Q: What does B2GP-PLYP-D3(BJ)//ωB97X-D3(BJ) give for gaseous GaMe2(iBu) (name: isobutyldimethylgallium)?
A: The first vertical ionization energy is 8.94 eV.

Task: estimate the ωB97M-V//ωB97X-D3(BJ) result for gaseous SbH2(iPr) (name: dihydrido(isopropyl)antimony) (remark: not checked against measurements).
Answer: first vertical ionization energy 8.81 eV and adiabatic ionisation potential (AIP) 8.34 eV

Task: estimate the r2SCAN-D4//ωB97X-D3(BJ) result for gaseous SnCl(NH2)2 (name: diamidochlorotin) (remark: not checked against measurements).
Answer: first vertical ionization energy 8.03 eV, adiabatic ionisation potential (AIP) 7.47 eV, vertical electron affinity 1.72 eV, electron affinity (adiabatic) 2.59 eV and anion vertical detachment energy 3.29 eV

Task: estimate the ωB97M-V//ωB97X-D3(BJ) result for gaseous As(OH)3 (name: trihydroxyarsine) (remark: not checked against measurements).
Answer: first vertical ionization energy 10.70 eV, adiabatic ionisation potential (AIP) 9.80 eV, AEA to a weakly bound anionic complex of fragments 0.31 eV and VDE of the anionic complex of weakly interacting fragments 1.54 eV

Q: What does B2GP-PLYP-D3(BJ)//ωB97X-D3(BJ) give for gaseous SnH2F2 (name: difluorodihydridotin) (remark: not checked against measurements)?
A: The first vertical ionization energy is 12.54 eV, the adiabatic ionisation potential (AIP) is 11.66 eV, the electron affinity (adiabatic) is 0.85 eV and the anion vertical detachment energy is 2.76 eV.

Task: estimate the PBE0-D3(BJ)//ωB97X-D3(BJ) result for gaseous ICl2 (name: iodine dichloride) (remark: not checked against measurements).
Answer: first vertical ionization energy 10.02 eV, adiabatic ionisation potential (AIP) 9.05 eV, vertical electron affinity 3.49 eV, electron affinity (adiabatic) 4.33 eV and anion vertical detachment energy 4.41 eV

Q: What does r2SCAN-D4//ωB97X-D3(BJ) give for gaseous Sn(OH)4 (name: tetrahydroxotin) (remark: not checked against measurements)?
A: The first vertical ionization energy is 10.71 eV, the adiabatic ionisation potential (AIP) is 10.23 eV, the vertical electron affinity is 0.33 eV, the electron affinity (adiabatic) is 1.20 eV and the anion vertical detachment energy is 2.62 eV.

Task: estimate the B2GP-PLYP-D3(BJ)//ωB97X-D3(BJ) result for gaseous SiH(SH) (name: hydrido(sulfanyl)silicon) (remark: not checked against measurements).
Answer: first vertical ionization energy 9.08 eV, adiabatic ionisation potential (AIP) 8.69 eV, vertical electron affinity 0.56 eV, electron affinity (adiabatic) 0.76 eV and anion vertical detachment energy 0.84 eV

Q: What does r2SCAN-D4//ωB97X-D3(BJ) give for gaseous Ga(allyl)Me (name: (allyl)(methyl)gallium) (remark: not checked against measurements)?
A: The first vertical ionization energy is 6.91 eV, the adiabatic ionisation potential (AIP) is 6.03 eV, the vertical electron affinity is 0.81 eV, the electron affinity (adiabatic) is 1.25 eV and the anion vertical detachment energy is 1.52 eV.

Q: What does CCSD(T)//ωB97X-D3(BJ) give for gaseous InFI2 (name: fluorodiiodoindium) (remark: not checked against measurements)?
A: The first vertical ionization energy is 10.01 eV, the adiabatic ionisation potential (AIP) is 9.82 eV and the electron affinity (adiabatic) is 2.38 eV.

Task: estimate the ωB97M-V//ωB97X-D3(BJ) result for gaseous Ir(cod) (name: (1,5-cyclooctadiene)iridium) (remark: not checked against measurements).
Answer: first vertical ionization energy 5.90 eV, adiabatic ionisation potential (AIP) 5.85 eV, vertical electron affinity 0.28 eV, electron affinity (adiabatic) 0.38 eV and anion vertical detachment energy 0.41 eV

Task: estimate the r2SCAN-D4//ωB97X-D3(BJ) result for gaseous GeF(NH2)3 (name: triaminofluorogermane) (remark: not checked against measurements).
Answer: first vertical ionization energy 9.46 eV and adiabatic ionisation potential (AIP) 8.73 eV

Q: What does PBE0-D3(BJ)//ωB97X-D3(BJ) give for gaseous Ag(MeCp) (name: (methylcyclopentadienyl)silver) (remark: not checked against measurements)?
A: The first vertical ionization energy is 7.20 eV, the adiabatic ionization energy (rearranged cation) is 6.83 eV, the vertical electron affinity is 1.08 eV, the electron affinity (adiabatic) is 1.23 eV and the anion vertical detachment energy is 1.44 eV.

Task: estimate the PBE0-D3(BJ)//ωB97X-D3(BJ) result for gaseous Al(O)Me (name: methyloxoaluminium) (remark: not checked against measurements).
Answer: first vertical ionization energy 9.38 eV, adiabatic ionisation potential (AIP) 9.11 eV, vertical electron affinity 0.37 eV, electron affinity (adiabatic) 0.92 eV and anion vertical detachment energy 1.56 eV

Task: estimate the ωB97M-V//ωB97X-D3(BJ) result for gaseous InCl2(NMe2) (name: dichloro(dimethylamido)indium) (remark: not checked against measurements).
Answer: first vertical ionization energy 8.52 eV, adiabatic ionisation potential (AIP) 8.00 eV, vertical electron affinity 0.35 eV, electron affinity (adiabatic) 1.81 eV and anion vertical detachment energy 2.74 eV

Task: estimate the B2GP-PLYP-D3(BJ)//ωB97X-D3(BJ) result for gaseous FeF (name: iron monofluoride) (remark: not checked against measurements; a ground state's spin is unsure).
Answer: first vertical ionization energy 8.32 eV, adiabatic ionisation potential (AIP) 8.22 eV, vertical electron affinity 1.28 eV and electron affinity (adiabatic) 1.32 eV